Simulation summary

[PBE0-D3(BJ) on r²SCAN+rVV10 geometries] porous organosilicate glass (SiCOH) with a CH3:Si ratio of 2:3 (Si27C18O45H54 model), reaction Si-CH3 + HCl → Si-Cl + CH4 of one molecule with one Si-CH3 bond, at one 1.84 Å bond picked for a low transition state, with the attacked Si bonded to O at 1.61, O at 1.63, O at 1.63 and C at 1.84 Å, and the leaving C to 3 H and 1 Si at angles of 111°, 111° and 112° to the bond (remark: not checked against measurements; the glass is a bond-switching model): pre-reactive complex energy relative to the separated reactants (free molecule and empty glass) = -0.43 eV
[r²SCAN on r²SCAN+rVV10 geometries] hydrogenated amorphous silicon nitride (SiN:H) with 20% H (modelled as Si44N62H26), reaction Si-H + H2S → Si-SH + H2 of one molecule with one Si-H bond, at one 1.48 Å bond picked as typical, with the attacked Si bonded to 1 H and 3 N, and the leaving H to 1 Si (remark: not checked against measurements; the glass is a bond-switching model): pre-reactive complex energy relative to the separated reactants (free molecule and empty glass) = 1.03 eV
[r²SCAN+rVV10] amorphous hydrogenated silicon carbonitride (a-SiCN:H) containing 39 at.% hydrogen (Si36N22C28H54 model), reaction Si-H + H2 → Si-H + H2 of one molecule with one Si-H bond, at one 1.5 Å bond picked as typical, with the attacked Si bonded to 1 H, 1 N and 2 C, and the leaving H to 1 Si (remark: not checked against measurements; the glass is a bond-switching model): pre-reactive complex energy relative to the separated reactants (free molecule and empty glass) = -0.09 eV
[rev-vdW-DF2 on r²SCAN+rVV10 geometries] amorphous SiOCN with 11% H (modelled as Si40O40N18C10H14), reaction Si-N + HCl → Si-Cl + H-N of one molecule with one Si-N bond, at one 1.75 Å bond picked for a low product, with the attacked Si bonded to 2 O and 2 N, and the leaving N to 3 Si at angles of 125° and 126° to the bond (remark: not checked against measurements; the glass is a bond-switching model): pre-reactive complex energy relative to the separated reactants (free molecule and empty glass) = -0.50 eV